Computed values

Calculations on the (10-13) surface plane of NdAl2Ge2 (P-3m1, trigonal) with r2SCAN+rVV10 yield a surface energy σ of 0.95 J m-2.

Calculations on the (100) surface plane of kesterite Cu2ZnSiTe4 with r2SCAN yield a surface energy σ of 0.56 J m-2.

With r2SCAN, we obtain for the (101) surface plane of Ga2SiTe (I-42d, tetragonal) a surface energy σ of 0.72 J m-2.

Calculations on the (110) surface plane of TlSe-type thallium indium telluride with r2SCAN (remark: may be polar) yield a surface energy σ of 0.45 J m-2.

With r2SCAN, we obtain for the (211) surface of Co2N (Pnnm) a surface energy σ of 1.35 J m-2.

Calculations on the (010) surface plane of Ba2Sc2O5 (Ima2, orthorhombic) with r2SCAN yield a surface energy σ of 1.13 J m-2.

Calculations on the (010) surface plane of Sr4BiO7 (P21, monoclinic) with r2SCAN (remark: may be polar) yield a surface energy σ of 0.87 J m-2.

With r2SCAN, we obtain for the (010) surface plane of monoclinic Cu2SiS3 a surface energy σ of 0.49 J m-2.